First-principles data

## Fe4Co4SiGe3 in Cc
HSE06 hybrid DFT results
remark: doubtful: it includes the strain energy of another functional's geometry
relative energy E_rel (reference: Pm ordering): -5.301 meV per atom

## tetragonal NaBeBi in P4/nmm
MS2 results
remark: doubtful: it includes the strain energy of another functional's geometry
formation energy: 0.00 eV per atom

## trigonal PdAu2CuIn2 in P3m1
OFR2 results
calculated VBM–CBM gap: 0.00 eV

## rhombohedral In3Al2P3As2 in R3m, biaxially strained by -2.4% in the (0001) plane
r2SCAN meta-GGA results
direction-averaged hole mass mh (harmonic mean): 0.238 m₀
strain energy: 14.12 meV per atom
avg. in-plane stress (+ = tension): -3.952 GPa